DFT results

| formula | space group | theory | result |
|---|---|---|---|
| Ti3SeBr4Cl3 | P3 | r2SCAN+U+rVV10 | n(Cl 3p) per atom summed over filled states 5.4; centre of gravity of the occupied Cl 3p states with respect to the top of the valence band -3.63 eV |
| cubic YScZnAl | #216 | r2SCAN meta-GGA | n(Y 4d) per atom summed over filled states 2.6; centroid of the occupied Y 4d PDOS (EF = 0) -1.99 eV; n(Sc 3d) per atom summed over filled states 1.9; centroid of the occupied Sc 3d PDOS (EF = 0) -1.44 eV; n(Zn 3d) per atom summed over filled states 9.9; centroid of the occupied Zn 3d PDOS (EF = 0) -7.27 eV |
| hexagonal La₃BiN | #194 | r2SCAN+rVV10 | n(La 5d) per atom summed over filled states 2.0; centroid of the occupied La 5d PDOS (EF = 0) -2.07 eV; n(La 4f) per atom summed over filled states 0.2; centroid of the occupied La 4f PDOS (EF = 0) -2.07 eV; n(Bi 6s) per atom summed over filled states 1.6; centroid of the occupied Bi 6s PDOS (EF = 0) -11.05 eV |
| monoclinic Mg₃Pd₇ | #12 | r2SCAN meta-GGA | n(Pd 4d) per atom summed over filled states 9.5; centroid of the occupied Pd 4d PDOS (EF = 0) -2.49 eV |
| tetragonal Ca₂Pd₂AgIn₅ | #127 | r2SCAN meta-GGA | n(In 5p) per atom summed over filled states 2.4; centroid of the occupied In 5p PDOS (EF = 0) -2.77 eV |
| hexagonal CsPrS₂ | #194 | r2SCAN+rVV10 | n(Cs 5p) per atom summed over filled states 6.0; centre of gravity of the occupied Cs 5p states with respect to the top of the valence band -7.65 eV; n(Pr 5d) per atom summed over filled states 1.7; n(S 3p) per atom summed over filled states 4.9; centre of gravity of the occupied S 3p states with respect to the top of the valence band -1.08 eV |
| Ti(TeO3)2 | P21/c | r2SCAN meta-GGA | n(Ti 3d) per atom summed over filled states 1.9; centre of gravity of the occupied Ti 3d states with respect to the top of the valence band -3.30 eV; n(Te 5s) per atom summed over filled states 1.3; centre of gravity of the occupied Te 5s states with respect to the top of the valence band -7.67 eV; n(Te 5p) per atom summed over filled states 1.9; centre of gravity of the occupied Te 5p states with respect to the top of the valence band -3.93 eV |
| C14H13NO3S | P-1 | r2SCAN+rVV10 | n(N 2p) per atom summed over filled states 3.9; centre of gravity of the occupied N 2p states with respect to the top of the valence band -5.41 eV; n(S 3p) per atom summed over filled states 1.6; centre of gravity of the occupied S 3p states with respect to the top of the valence band -7.46 eV |